r²SCAN molecular dynamics predicts that the recoil ejection of HfCl from the surface of initially bare amorphous HfO2, then modified (added HCl: 0.8 per nm²) (kick along the outward normal to the group HfCl as a whole, which has 5 Hf-O bonds to the surface and whose Hf lies 2.21 Å below the highest atom, 1.19 nm² cell at 0 K) (remark: not checked against measurements; a learned potential made the glass) has an estimated outward kinetic energy Ek retained by HfClO2 after ejection by a recoil of 27.74 eV of 4.22 eV.